Computed values

1. La3Co3Sb (P6_3/m), Pb incorporated on the Sb sublattice, 1 in 4: r²SCAN+rVV10 (remark: doubtful: the cells may differ in a second way, such as a distortion that only some of them made, so their differences needn't come from the stated change) substitution energy E_sub 1.0 eV
2. SrNbIr(1 0 0) slab (P4/nmm), 6.8 Å film: r2SCAN meta-GGA electronic density of states near the Fermi level (within about 0.2 eV) 1.307 states/eV per atom
3. Zr3SiN(1 0 0) slab (Cmcm), 3.4 Å film: HSEsol WF 3.2 eV
4. BaN3Cl(0 1 0) slab (P2_1/m), 8.9 Å film: HISS theoretical lowest direct bandgap 5.953 eV